Computed values

According to r²SCAN+rVV10//rev-vdW-DF2, the reaction Ni(PF3)* → Ni* + PF3* on Ni-terminated δ-Ni2Si(100) (axes b < a < c) precovered with 8.6 SiCl per nm² (supercell area of 1.05 nm²) (remark: the same calculation in rev-vdW-DF2 missed its lab check on clean surfaces' barriers; the layer has a lower arrangement that the search missed; the layer rearranges into a higher form than its reference, and a lower one may exist; it binds differently on the clean surface; the clean surface's value is doubtful) has an energy of the transition state less that on the clean surface, both relative to the gas of 1.30 eV.